Crystal, Symmetry, System, Functional, Result
Cd3Fe4Ge, P4/mmm, on the lattice of Fe4Al3Ge, TM, magnetic moment per atom 0.7 μ_B/atom
Fe13Ni, Amm2, +0.75% biaxial strain in the (100) plane, PET-OMat-S (machine-learned potential), strain energy per atom 1.437 meV/atom; mean in-plane stress σ∥ (positive = tensile) 3.019 GPa